Calculated properties

* Ta₆CrRu(100) [I4/mmm, #139], thickness t = 11.2 Å: HSE06 hybrid DFT electron work function 4.73 eV